Simulation summary

* amorphous Si3N4 with 4.3 NH2 and 4.3 NH per nm², RuO4 adsorbed on a full inhibitor layer of methanesulfonic acid (bound by MeSO3H + NH2* → CH3SO3* + NH3; 3.4 per nm²), 1.16 nm² cell: transition-state theory on HSE06-D3(BJ)//r2SCAN+rVV10 (remark: not checked against measurements; one patch of a glass that a learned potential made; the slab has a lower form; with estimated vibrations) Arrhenius activation energy for molecular desorption (250 °C) 0.49 eV, log10(k_des/s⁻¹) for molecular desorption at 150 °C 9.5, log10(k_des/s⁻¹) for molecular desorption at 250 °C 10.7, log10(k_des/s⁻¹) for molecular desorption at 350 °C 11.4
* O⁺ fragment ion production via e⁻ + TeOBr₂ → TeBr₂ + O⁺ + 2e⁻ in the gas phase: PBE0-D3(BJ)//ωB97X-D3(BJ) (remark: not checked against measurements) thermochemical threshold E_th(0 K) 17.32 eV